Simulation summary

Calculations on Y2C3N6 (C2/m, monoclinic) (uniaxial strain ε = +1% along [010]) with HSE06 yield a calculated energy gap of 3.67 eV.